First-principles data

1. α-quartz SiO<sub>2</sub>, complex of As substituting for Si and B substituting for Si, defect charge -1, electron spin 1/2, point symmetry ~C1: PBEsol on HSE06 geometries (remark: this charge is never the stable one) total spin-up minus spin-down population of the As atoms 0.34 electrons, total spin-up minus spin-down population of the B atoms 0.00 electrons, total spin-up minus spin-down population of the O atoms 0.64 electrons, total spin-up minus spin-down population of the Si atoms 0.01 electrons